Calculated properties

* AgZn3GaS5 (P1, triclinic), Ag_Zn, position 1a, x/a = 0.01, y/b = 0.79, z/c = 0.41: r2SCAN with HSE06 band edges (remark: further charges may be stable) N_unpaired (q = 0) 1, N_unpaired (q = -1) 0.00
* δ-GaSe, As_Se, Wyckoff position 2b at (1/3, 2/3, 0.61): r2SCAN+rVV10 with HSE06 band edges N_unpaired (q = 0) 1, N_unpaired (q = -1) 0.00
* cubic Y2O3 (Ia-3, cubic), C_Y, 24d: 0.28, 0, 0.25: r2SCAN with HSE06 band edges N_unpaired (q = +1) 0.00, N_unpaired (q = -1) 0.00, N_unpaired (q = -2) 1, N_unpaired (q = -3) 0.00
* SrSnS3 (Pnma, orthorhombic), H_i: r2SCAN with HSE06 band edges (remark: further charges may be stable) N_unpaired (q = +1) 0.00, N_unpaired (q = 0) 1
* pseudocubic Si3P4 (P-43m), O on P's site: r2SCAN with HSE06 band edges N_unpaired (q = +1) 0.00, N_unpaired (q = 0) 1, N_unpaired (q = -1) 0.00
* α-Ga2O3 (R-3c, rhombohedral), Vac_Ga: r2SCAN with HSE06 band edges N_unpaired (q = -2) 1, N_unpaired (q = -3) 0.00
* Ca3In2Si3O12 (Ia-3d, cubic), Li_Ca: r2SCAN with HSE06 band edges (remark: further charges may be stable) N_unpaired (q = 0) 1, N_unpaired (q = -1) 0.00
* Mg4Se3S (Pmn21, orthorhombic), Al_Mg, position 2a, x/a = 0, y/b = 0.83, z/c = 0.48: r2SCAN+rVV10 with HSE06 band edges (remark: further charges may be stable) N_unpaired (q = +1) 0.00, N_unpaired (q = 0) 1
* Zr3SiO8 (I-42m, tetragonal), Si_Zr, Wyckoff 4d, x = 0, y = 0.5, z = 0.25: r2SCAN with HSE06 band edges N_unpaired (q = +4) 0.00, N_unpaired (q = +3) 1, N_unpaired (q = +2) 0.00, N_unpaired (q = 0) 0.00
* RbSbS2 (P-1), Sb on S's site, site 2i at 0.29 0.38 0.62: r2SCAN+rVV10 with HSE06 band edges N_unpaired (q = +3) 0.00, N_unpaired (q = +1) 0.00, N_unpaired (q = 0) 1, N_unpaired (q = -1) 0.00
* perovskite KMgF3, Sc_Mg: r2SCAN with HSE06 band edges N_unpaired (q = +1) 0.00, N_unpaired (q = 0) 1
* K4SnO4 (P-1, triclinic), vanadium atom occupying a tin lattice site: r2SCAN with HSE06 band edges (remark: further charges may be stable; Its formation energy is below zero at every Fermi level, so either the crystal takes up this defect in bulk, or a competing phase that would limit it isn't listed) N_unpaired (q = +1) 0.00, N_unpaired (q = 0) 1
* Rb2GeS3 (C2/m, monoclinic), Sb_Ge: r2SCAN+rVV10 with HSE06 band edges N_unpaired (q = +1) 0.00, N_unpaired (q = 0) 1, N_unpaired (q = -1) 0.00
* Cs3AsS4 (Pnma, orthorhombic), Mo_As: r2SCAN+rVV10 with HSE06 band edges N_unpaired (q = +1) 0.00, N_unpaired (q = 0) 1, N_unpaired (q = -1) 2
* monoclinic AlNbO4, Mg_Al: r2SCAN with HSE06 band edges N_unpaired (q = +1) 0.00, N_unpaired (q = 0) 1, N_unpaired (q = -1) 0.00
* Sr3CaO4 (Cmmm, orthorhombic), vanadium atom occupying a calcium lattice site: r2SCAN with HSE06 band edges N_unpaired (q = +3) 0.00, N_unpaired (q = +2) 1, N_unpaired (q = +1) 2, N_unpaired (q = 0) 3
* Ag2MgSnS4 (P-42m), N on S's site: r2SCAN with HSE06 band edges N_unpaired (q = 0) 1, N_unpaired (q = -1) 0.00
* ZnSe2O5 (Pbcn), O vacancy, site 8d at 0.2 0.21 0.16: r2SCAN with HSE06 band edges (remark: further charges may be stable) N_unpaired (q = +2) 0.00, N_unpaired (q = +1) 1, N_unpaired (q = 0) 0.00
* Sr6SnO8 (Fm-3m, cubic), Cl_O, at (0.21, 0, 0) on a 24e lattice site: r2SCAN with HSE06 band edges N_unpaired (q = +1) 0.00, N_unpaired (q = 0) 1, N_unpaired (q = -1) 0.00
* orthorhombic ZnGeN2, Al_Ge: r2SCAN with HSE06 band edges (remark: further charges may be stable) N_unpaired (q = 0) 1, N_unpaired (q = -1) 0.00
* H-LaBO3 (P21/m, monoclinic), Cl_O, at (0.83, 0.25, 0.88) on a 2e lattice site: r2SCAN with HSE06 band edges N_unpaired (q = +1) 0.00, N_unpaired (q = 0) 1, N_unpaired (q = -1) 0.00
* layered hexagonal MgMoN2, Mo_i: r2SCAN with HSE06 band edges N_unpaired (q = +3) 1, N_unpaired (q = +2) 0.00, N_unpaired (q = +1) 1, N_unpaired (q = 0) 0.00
* B-Ta2O5 (C2/c, monoclinic), N_i: r2SCAN with HSE06 band edges N_unpaired (q = +3) 0.00, N_unpaired (q = +1) 0.00, N_unpaired (q = 0) 1, N_unpaired (q = -1) 0.00, N_unpaired (q = -3) 0.00
* anti-bixbyite Mg3As2, Vac_As, position 8a, x/a = 0, y/b = 0, z/c = 0: r2SCAN with HSE06 band edges N_unpaired (q = +3) 0.00, N_unpaired (q = +2) 1, N_unpaired (q = +1) 0.00, N_unpaired (q = 0) 1